First-principles data

MVS gives ScBi₂SbS₆ (P1, #1) (ε_[001] = +2.4%, uniaxial) a calculated direct gap E_g,dir of 2.348 eV. r²SCANh gives Be3Zn2SeTe4 (R3m) (-2.25% uniaxial strain along [11-20], other dimensions held) a calculated direct gap E_g,dir of 2.199 eV.